Calculated properties

PBEsol+D3 predicts that Se substituting for Br (2-fold site) in CsBr3 in R-3m (1 in 24) has a total spin moment ms of the cell of 1 Bohr magnetons and a largest on-site spin moment of 0.652 Bohr magnetons.
AK13 gives a neutral F interstitial in V2Te9 in C2/c (44-atom cell) (remark: doubtful: the cells may be in different spin or electronic states, so their differences needn't come from the stated change) a total spin moment ms of the cell of 7 Bohr magnetons and a largest on-site spin moment of 2.006 Bohr magnetons.
r²SCAN+D4 predicts that a neutral Ag vacancy (site 2 of 2) in AgPS4 in P-1 (36-atom cell) has a total spin moment ms of the cell of 1 Bohr magnetons and a largest on-site spin moment of 0.232 Bohr magnetons.
GGA-PBEsol predicts that K substituting for Ti in TiO2-II (1 in 8) has a total spin moment ms of the cell of 1 Bohr magnetons and a largest on-site spin moment of 0.626 Bohr magnetons.
r²SCAN+D3(BJ) predicts that S on the O site (S(O)) (site 1 of 3) in Ba₂LaRuO₆ in P1̄, no. 2 (1 of 24 replaced) (remark: not the ground state) has a total spin moment ms of the cell of 12 Bohr magnetons and a largest on-site spin moment of 1.792 Bohr magnetons.
LDA gives a neutral missing Na atom (v(Na)) (site 1 of 2) in Na₂CdMnCl₆ in R3, no. 146 (30-site supercell) a total spin moment ms of the cell of 14 Bohr magnetons and a largest on-site spin moment of 4.235 Bohr magnetons.
r²SCAN+rVV10 predicts that Cu on the Fe site (Cu(Fe)) in FeIn₂Se₄ in I4̄, no. 82 (1 of 5 replaced) has a total spin moment ms of the cell of 17 Bohr magnetons and a largest on-site spin moment of 3.532 Bohr magnetons.
LMBJ gives Fe on the In site (Fe(In)) in hexagonal InN (1 of 18 replaced) a total spin moment ms of the cell of 5 Bohr magnetons and a largest on-site spin moment of 3.924 Bohr magnetons.
rVV10 predicts that a neutral missing Mn atom (v(Mn)) in MnGeCl₄ in C2/m, no. 12 (36-site supercell) has a total spin moment ms of the cell of 23 Bohr magnetons and a largest on-site spin moment of 4.422 Bohr magnetons.
GGA-PBEsol predicts that Sn substituting for Pt in CoPt3 in Pm-3m (1 in 24) (remark: doubtful) has a total spin moment ms of the cell of 21.73 Bohr magnetons.
GGA-PBEsol gives substitutional W (W(Si)) (site 2 of 3) in open-framework Si (Si24) (1 of 36 replaced) a total spin moment ms of the cell of 2 Bohr magnetons and a largest on-site spin moment of 1.027 Bohr magnetons.
GGA-PBEsol predicts that In on the Te site (In(Te)) in KTeOF₃ in P2₁, no. 4 (In doping level: 25%) has a total spin moment ms of the cell of 1 Bohr magnetons and a largest on-site spin moment of 0.856 Bohr magnetons.
r²SCAN gives Gd on the Zr site (Gd(Zr)) in scheelite-type ZrGeO₄ (1 of 4 replaced) a total spin moment ms of the cell of 6 Bohr magnetons and a largest on-site spin moment of 6.838 Bohr magnetons.
r²SCAN+rVV10 predicts that Ti substituting for Fe in FeVO4 in Pnc2 (1 in 4) (remark: not the ground state) has a total spin moment ms of the cell of 14 Bohr magnetons and a largest on-site spin moment of 3.922 Bohr magnetons.
r²SCAN+rVV10 gives Zn on the Si site (Zn(Si)) in reidite (ZrSiO₄) (1 of 8 replaced) a total spin moment ms of the cell of 2 Bohr magnetons and a largest on-site spin moment of 0.272 Bohr magnetons.
GGA-PBEsol gives a neutral missing Cu atom (v(Cu)) in LiSr₂CuO₄ in P4/mmm, no. 123 (32-site supercell) (remark: doubtful: the moment doesn't fit the electron count, so bands are partly filled on this k-mesh) a total spin moment ms of the cell of 2.778 Bohr magnetons and a largest on-site spin moment of 0.426 Bohr magnetons.
GGA-PBEsol predicts that S on the O site (S(O)) (site 2 of 2) in KH₄MnO₂Cl₃ in P1̄, no. 2 (1 of 8 replaced) has a total spin moment ms of the cell of 20 Bohr magnetons and a largest on-site spin moment of 4.292 Bohr magnetons.
r²SCAN+D3(BJ) gives Al substituting for Zn (site 2 of 2) in CdZn2S3 in P63mc (1 in 16) (remark: doubtful: the moment doesn't fit the electron count, so bands are partly filled on this k-mesh) a total spin moment ms of the cell of 0.554 Bohr magnetons and a largest on-site spin moment of 0.026 Bohr magnetons.
GGA-PBEsol predicts that Pb on the Al site (Pb(Al)) in KAg₂AlF₆ in R3̄, no. 148 (1 of 4 replaced) has a total spin moment ms of the cell of 1 Bohr magnetons and a largest on-site spin moment of 0.142 Bohr magnetons.
r²SCAN gives Co on the Cr site (Co(Cr)) in Tl₂Cr₂PbO₈ in R3̄m, no. 166 (1 of 4 replaced) a total spin moment ms of the cell of 1 Bohr magnetons and a largest on-site spin moment of 0.434 Bohr magnetons.
r²SCAN predicts that a neutral missing F atom (v(F)) (site 5 of 6) in K₂AsHF₆ in P1, no. 1 (30-site supercell) has a total spin moment ms of the cell of 1 Bohr magnetons and a largest on-site spin moment of 0.209 Bohr magnetons.
WC predicts that a neutral missing F atom (v(F)) (4-fold site) in RbLi₂F₃ in I4/mmm, no. 139 (30-site supercell) has a total spin moment ms of the cell of 1 Bohr magnetons and a largest on-site spin moment of 0.024 Bohr magnetons.
LDA predicts that Ge on the As site (Ge(As)) in ordered Ga₀.₇₅Al₀.₂₅P₀.₅As₀.₅ in P4̄m2, no. 115 (1 of 8 replaced) (remark: doubtful) has a total spin moment ms of the cell of 0.000 Bohr magnetons and a largest on-site spin moment of 0.000 Bohr magnetons.
optB88-vdW gives a neutral K interstitial in KNiIrCl6 in P312 (27-atom cell) a total spin moment ms of the cell of 5 Bohr magnetons and a largest on-site spin moment of 1.315 Bohr magnetons.